{"compound": "Ti2VSi6", "space_group": "C222, #21", "method": "r2SCAN meta-GGA", "Tc with μ* = 0.10 [K]": 0.00, "Tc with μ* = 0.16 [K]": 0.00}
{"compound": "Sr2CaSe3", "space_group": "P-3m1", "system": "electrons", "method": "HSE06 + spin-orbit coupling", "Seebeck coefficient α for a doping density of 1e+18/cm³ at 900 K [μV K⁻¹]": -630, "Seebeck coefficient α for a doping density of 1e+19/cm³ at 900 K [μV K⁻¹]": -432, "Seebeck coefficient α for a doping density of 1e+20/cm³ at 900 K [μV K⁻¹]": -239, "Seebeck coefficient α for a doping density of 1e+21/cm³ at 900 K [μV K⁻¹]": -82}
{"compound": "Sr4Ti3O10", "space_group": "I4/mmm", "method": "r2SCAN meta-GGA", "F_vib including zero-point energy at 50 K [meV atom⁻¹]": 58, "F_vib including zero-point energy at 100 K [meV atom⁻¹]": 56, "F_vib including zero-point energy at 200 K [meV atom⁻¹]": 45, "F_vib including zero-point energy at 298 K [meV atom⁻¹]": 26, "F_vib including zero-point energy at 600 K [meV atom⁻¹]": -71, "F_vib including zero-point energy at 1000 K [meV atom⁻¹]": -255}
{"compound": "defect chalcopyrite mercury selenogallate", "method": "HSE06 + spin-orbit coupling", "intrinsic a-axis thermopower at 900 K [μV K⁻¹]": -756, "intrinsic Seebeck coefficient along the c axis at 900 K [μV K⁻¹]": -640}